DFT results

formula & space group & functional & remark & ΔEf [eV/atom] & experiment \\
\hline
SnSi6C7 & No. 119 & PBE & - & -0.07 & - \\
ZrSiC2 & No. 186 & rVV10 & doubtful: it includes the strain energy of another functional's geometry & -0.03 & - \\
InGaN2 & No. 156 & PBE+D3 & doubtful: it includes the strain energy of another functional's geometry & -0.29 & - \\
2H-AuAlO2 & P63/mmc & PBEsol & - & -1.98 & - \\
GeSiCSn & No. 25 & TPSS & doubtful: it includes the strain energy of another functional's geometry & 0.36 & - \\
InAl2BSb4 & No. 156 & PBEsol & - & 0.20 & - \\
In5GaN6 & No. 156 & r2SCAN & - & -0.15 & - \\
Ni2NCl & P3m1 & PBE & doubtful: it includes the strain energy of another functional's geometry & 0.15 & - \\
TaWS3Se & No. 156 & SevenNet-l3i5 (machine-learned potential) & doubtful: it includes the strain energy of another functional's geometry & -0.84 & - \\
ZrTiSi4 & No. 12 & WC & doubtful: it includes the strain energy of another functional's geometry & -0.66 & - \\
TlSbO2 & No. 99 & MACE-MPA-0+D3(BJ) (machine-learned potential) & - & -1.20 & - \\
ScInAlGaN4 & No. 10 & PBE & doubtful: it includes the strain energy of another functional's geometry & -0.60 & - \\
Ca2ZrTiO6 & No. 123 & PBE & doubtful: it includes the strain energy of another functional's geometry & -3.06 & - \\
GeF2 & Pnma & LDA & doubtful: it includes the strain energy of another functional's geometry & -2.20 & GeF2 (P212121): formation enthalpy = -157.35 kcal/mol (298 K) \\
ScGa2N3 & No. 156 & LDA & - & -1.14 & - \\
FePt2Al & No. 123 & PBE & - & -0.56 & - \\